Simulation summary

bare TiN (100) substrate, surface Ti atom (bonded to 5 N, and to O of the adsorbate; 0.1 Å below the adsorbate-free surface's top heavy atom) beside intact adsorbed acetic acid, coverage 0.86 × 10¹⁴ cm⁻² by r2SCAN on r2SCAN+rVV10 geometries → Bader charge on Ti in the ground state 1.89 e, final-state Bader charge of Ti, including the core-hole charge 1.51 e
bare C54-TiSi2(001), surface Ti atom (bonded to H and 8 Si, and to C and Al of the adsorbate; 0.1 Å above the adsorbate-free surface's top heavy atom) beside intact adsorbed AlMe2(OiPr), coverage 0.64 per nm² by r2SCAN on r2SCAN+rVV10 geometries (remark: the thin slab distorts; the surface is metastable, as it has a lower form; a bond of the surface opens) → Bader charge on Ti in the ground state 1.29 e, final-state Bader charge of Ti, including the core-hole charge 0.90 e
lone Ti atom on a substrate-free pristine 1H-WSe2 single layer, at the site where it adsorbs by r2SCAN+rVV10 → Bader charge of Ti 0.81 e, atomic moment of titanium by Hirshfeld analysis 2.60 μ_B, net spin magnetization 4 μ_B, nearest-neighbor Ti–Se distance 2.54 Å, nearest-neighbor Ti–W distance 3.29 Å
MoSi2 [I4/mmm], Ti migration by the vacancy mechanism, on Mo's site, paired with a vacancy of Mo by DFT (r2SCAN) (remark: a structure wasn't relaxed in its final electronic state) → net Bader charge of the Ti atom in the transition state 1.16 e, μ(Ti) at the transition state 0.0 μ_B, defect relaxation volume in the saddle-point configuration 7.1 Å^3, nearest titanium-silicon distance at the transition state 2.51 Å, nearest titanium-molybdenum distance at the transition state 3.22 Å
baddeleyite-type HfO2, Ti_i center, charge +4, atom: Ti with 5 O at 1.83 to 1.97 Å and 2 Hf at 2.62 to 2.83 Å, part of the defect by DFT (r2SCAN) → ground-state Bader charge of Ti 2.13 e
Al1 Ru1 [No. 221], titanium diffusion via vacancies, substituting for Al, as a complex with a vacant Al site by DFT (r2SCAN) → net Bader charge of the Ti atom in the transition state 1.38 e, μ(Ti) at the transition state 0.0 μ_B, defect relaxation volume in the saddle-point configuration 2.0 Å^3, nearest titanium-ruthenium distance at the transition state 2.34 Å
adsorbate-free Si(100) with buckled Si-Si dimers in a p(2×2) arrangement, Ti atom (bonded to 4 O, and to 2 Si of the surface) of intact adsorbed Ti(OMe)4, coverage 0.85 × 10¹⁴ cm⁻² by r2SCAN on r2SCAN+rVV10 geometries (remark: less sure, as electrons probably drifted into a level that the hole pulls down) → final-state Bader charge of Ti, including the core-hole charge 1.77 e, ΔN_Bader of the adsorbate (core-hole state minus ground state, overestimates charge transfer) 0.86
single Ti adatom on a free-standing pristine 1T-TiS2 monolayer, at the site where it adsorbs by r2SCAN+rVV10 → Bader charge of Ti 1.49 e, nearest-neighbor Ti–S distance 2.25 Å, minimum Ti-Ti distance 3.14 Å